{"compound": "SrLaAgSe3", "space_group": "C2/m", "system": "+0.75% biaxial strain in the (010) plane", "method": "PBEsol", "volume [Å³/atom]": 27}
{"compound": "Mn2Ge", "space_group": "P63/mmc", "system": "-3% uniaxial strain along [0001], other dimensions held", "method": "PBEsol+DMFT", "computed band gap [eV]": 0.0}
{"compound": "LaMo2Si2C", "space_group": "P4/mmm", "method": "r²SCAN+rVV10", "density of states within about 0.2 eV of the Fermi level [states/eV per atom]": 0.446}
{"compound": "LuSiO", "space_group": "R-3m", "method": "HSE06", "elastic Debye temperature [K]": 408.4}
{"compound": "Nb2TaVGe4Sb4", "space_group": "I4mm", "method": "PBEsol+DMFT", "largest lasting moment of a d shell in the paramagnet [μB]": 0.260, "largest instantaneous moment of a d shell [μB]": 1.900, "mass enhancement of the quasiparticles": 1.142}
{"compound": "GeZrO3", "space_group": "R3m", "method": "PBEsol", "computed smallest direct gap [eV]": 3.556}
{"compound": "AlGaO3 (aluminum gallium oxide)", "space_group": "C2/c", "system": "keeping the ScGaO3 lattice", "method": "r²SCAN", "mean electron effective mass [m_e]": 0.27}
{"compound": "GaTaO4 (gallium tantalum oxide)", "space_group": "Cmmm", "method": "LDA (VWN)", "hole mass (harmonic mean over directions) [m_e]": 1.716}